DFT results

mBEEF predicts that orthorhombic HfSn3Zr4C2 (space group Fmmm) has a calculated energy gap of 0.00 eV.

PET-MAD-S 1.6 (machine-learned potential) predicts that monoclinic Ag2Na3H5 (space group C2/m) has a ΔHf of 0.11 eV atom⁻¹.

PBEsol gives rhombohedral LiCdP (space group R-3m) a volume per atom of 18.6 Å³/atom.

DD-RSH-CAM predicts that tetragonal AuMg2AlTe4 (space group I-42m) (at 1.5 GPa) has a calculated min. direct gap of 2.521 eV.